Computed values

According to r2SCAN, silicon-site gold in beta-trisilicon tetranitride (remark: this charge state isn't settled) has a distance from the Au atom to its nearest neighbour, N (charge +1) of 1.95 Å, a displacement of the Au atom from the lattice site (charge +1) of 0.34 Å, a distance from the Au atom to its nearest neighbour, N (charge 0) of 1.96 Å, a displacement of the Au atom from the lattice site (charge 0) of 0.37 Å, a distance from the Au atom to its nearest neighbour, N (charge -1) of 1.98 Å and a displacement of the Au atom from the lattice site (charge -1) of 0.37 Å.